{"compound": "H2Al2SO3", "system": "sheet", "method": "PBEsol", "calculated E_g [eV]": 1.60}